First-principles data

r2SCAN run on magnesium iridium platinum silicide (Mg4IrPtSi2) (P-6m2, no. 187), neutral Pt monovacancy (V_{Pt}), 32 atoms per supercell finished: DOS within ~0.4 eV of E_F = 0.209 states/eV per atom
r2SCAN run on SrPdCuAsSb (P4/nmm, no. 129) finished: E_form = -0.7 eV per atom
PBEsol run on tantalum aluminum carbide (Ta4AlC3) (P6_3/mmc, no. 194), Pb incorporated on the Al sublattice (Pb_{Al}), 25% Pb substitution finished: DOS within ~0.4 eV of E_F = 0.318 states/eV per atom
HSE06 run on InAl7P6As2 (Cm) finished: computed widest gap in the density of states around E_F = 2.110 eV, computed highest occupied to lowest unoccupied eigenvalue gap = 2.110 eV
r2SCAN run on Ta3NbV intermetallic (C2/m, no. 12), (010) face, 9.1 Å thick film finished: avg. NN distance r_NN = 2.664 Å, vertical distance between the film's topmost and bottommost nuclei = 6.896 Å, shortest nearest-neighbor distance = 2.529 Å
PBEsol run on vanadium molybdenum carbide (VMo2C2) (R-3m, no. 166), (11-20) face, 7.4 Å thick film finished: DOS within ~0.2 eV of E_F = 0.744 states/eV per atom
r2SCAN+rVV10+SOC run on Ta2Nb4CN5 (P-6m2, no. 187), neutral C monovacancy (V_{C}), vs. pure elements, 48 atoms/cell (remark: doubtful: it includes the strain energy of another functional's geometry) finished: ΔE_f = 2.3 eV
MACE-MPA-0 (machine-learned potential) run on Hf3Au5 intermetallic (P4/mmm, no. 123) finished: mean atomic volume = 19 Å³/atom
vdW-DF-cx run on CdHg4Se4Te (I-4m2, no. 119) (remark: doubtful: it includes the strain energy of another functional's geometry) finished: E_form = -0.2 eV per atom
r2SCAN run on manganese germanide (Mn2Ge) (P6_3/mmc, no. 194), Si incorporated on the Ge sublattice (Si_{Ge}), sublattice concentration 1/12 (remark: doubtful) finished: ΔE_sub = -0.4 eV
PBEsol run on Pd5Au7 intermetallic, film, in (100) orientation,, ~13 Å thick ({10-12} of the parent hexagonal lattice), outermost Au replaced by Ni finished: avg. NN distance r_NN = 2.700 Å, z_max − z_min of the atomic positions = 11.25 Å, distance from a substituted site to the nearest host atom in the film = 2.509 Å
HSE12s run on NaFeO2 (Pc), Cl substituting for O (site 2 of 2), 1 in 16 finished: computed widest gap in the density of states around E_F = 2.891 eV, computed highest occupied to lowest unoccupied eigenvalue gap = 2.891 eV, net μ_spin per cell = 1 Bohr magnetons, largest atomic spin magnetic moment = 4.047 Bohr magnetons